Calculated properties

* Hf2PtNiGe2 (space group R3m): DFT (PBEsol) elastic Debye temperature θD 318.5 K